Simulation summary

With hybrid DFT (HSE06), we obtain for a defect pair of a substitutional B impurity at the Al site and a substitutional C impurity at the N site in wurtzite AlN (charge 0, spin 1/2, about C1 symmetry, nucleus: Al with 3 N at 1.87 to 1.88 Å and 1 C at 2.10 Å, 2.1 Å from the atom with the most spin) (remark: the isotropic part lacks core polarization) a principal ²⁷Al hyperfine value (smallest in size) of 47.5 MHz, a principal ²⁷Al hyperfine value (middle in size) of 48.1 MHz and a principal ²⁷Al hyperfine value (largest in size) of 99.9 MHz.
Calculations on a substitutional Ta impurity at the Al site in alpha-Al2O3 (space group No. 167) (charge +1, spin 1/2, about C1 symmetry, nucleus: Al with 6 O at 1.85 to 1.98 Å, 3.59 Å from the atom with the most spin) with hybrid DFT (HSE06) (remark: the isotropic part lacks core polarization) yield a principal ²⁷Al hyperfine value (smallest in size) of 14.3 MHz, a principal ²⁷Al hyperfine value (middle in size) of 14.4 MHz and a principal ²⁷Al hyperfine value (largest in size) of 17.6 MHz.